According to r²SCAN ΔSCF, N on As's site next to Te on As's site in zinc-blende GaAs [F-43m] (charge +1, atom: Te with 4 Ga at 2.67 to 2.74 Å, part of the defect) (remark: such values missed their lab check, which had only other elements; one k-point can split like atoms by about 0.3 eV) has a ΔE<sub>B</sub>(Te 3d) relative to Te_As (q = +1) of -0.05 eV, an initial-state Te 3d binding-energy shift with respect to the Te_As defect with charge +1 of -0.04 eV and a core-hole screening contribution to the Te 3d binding-energy shift with respect to substitutional Te_As with charge +1 of -0.01 eV.